{"formula": "As₄Se₄ (tetraarsenic tetraselenide)", "sg": "No. 14", "experiment": "formation enthalpy = -154 kJ/mol (monoclinic, 298.15 K)", "xc": "r2SCAN+rVV10", "formation energy [eV/atom]": -0.11}
{"formula": "Sc₃Al₅O₁₂", "sg": "No. 230", "xc": "DFT-r2SCAN", "formation energy [eV/atom]": -3.49}
{"formula": "V3W", "sg": "Cmmm", "xc": "DFT-r2SCAN", "formation energy [eV/atom]": -0.03}
{"formula": "Bi3TeS6", "sg": "P21/m", "xc": "r2SCAN+rVV10", "formation energy [eV/atom]": -0.26}